Simulation summary

r²SCAN gives orthorhombic LaRh2In4 (Pnma) a V/N of 21.6 Å³/atom.